[PET-MAD-S 1.6 (machine-learned potential)] hexagonal AlMoTiN [P6̄m2, #187]: bulk modulus K = 170 GPa
[SevenNet-0 (machine-learned potential)] triclinic MgNaBO₃ [P1̄, #2]: bulk modulus K = 60 GPa
[HISS] tetragonal NaBTiO₄ [I4̄, #82]: bulk modulus K = 67 GPa
[GGA-PBEsol] MgCd2Sc6Zn3 [Cmmm]: bulk modulus K = 74 GPa